When MgIn2Te4 [I4/m] is calculated with r²SCAN, the hole conductivity effective mass (directional harmonic mean) is 0.564 mₑ.